According to HSE06 ΔSCF on r²SCAN+rVV10 geometries, a C atom (in C10H10O3Y; bonded to H, 2 C and Y; C-C 1.41 to 1.42 Å, C-Y 2.61 Å; one of 7 alike) of the adsorbed product of the step O-Y(C5H5)2* + O3 → O-Y(C5H5)(C5H5O3)* (earlier: YCp3 binds at O-H and loses Cp as CpH) on SiO2(101) (α-cristobalite, single SiOH: 4.9 nm⁻²) (θ = 0.61 nm⁻²) (remark: its lab check passed, but had no case like this; the product may have lower forms) has a C 1s BE (vs. E_vac of the adsorbate-free surface, one-point calibration to experiment) of 289.60 eV.